Q: What does r²SCAN+rVV10//rev-vdW-DF2 give for the reaction Mo(acac)3* + H* → Mo(acac)2* + Hacac* on Mo(110) precovered with 9.1 H per nm² (1.75 nm² cell, Hacac: acetylacetone (enol), acac: acetylacetonate) (remark: the same calculation in rev-vdW-DF2 missed its lab check on clean surfaces' barriers; the barrier may be too low, as DFT didn't follow the whole path; DFT didn't follow the whole path)?
A: The barrier height from the separately adsorbed reactants is 2.95 eV.

Q: What does rev-vdW-DF2 give for the reaction Co(tmeda)* + O* → Co(CH3N(CH3)CH2CHN(CH3)CH3)* + OH* on Co(0001) (tmeda: tetramethylethylenediamine) (remark: this method missed its lab check)?
A: The barrier height from the separately adsorbed reactants is 1.80 eV.

Q: What does optB88-vdW//rev-vdW-DF2 give for ZrCpCl3* + Al(CH3)2* → ZrCpCl2* + Al(CH3)2Cl* over the Al-terminated D0₂₃-ZrAl3(110) slab (remark: the same calculation in rev-vdW-DF2 missed its lab check; the barrier may be too low, as DFT didn't follow the whole path)?
A: The barrier height from the separately adsorbed reactants is 0.12 eV.

Task: estimate the optB88-vdW//rev-vdW-DF2 result for the reaction IrCp(CO)2* + H* → Ir(CO)2* + CpH* on Ir(211) precovered with 5.5 H per nm² (1.82 nm² cell) (remark: the same calculation in rev-vdW-DF2 missed its lab check on clean surfaces' barriers; an adsorbate's ring lies on the surface, and has nearly left its metal; the barrier may be too low, as DFT didn't follow the whole path; only an estimate, as no saddle converged).
Answer: barrier height from the separately adsorbed reactants 1.02 eV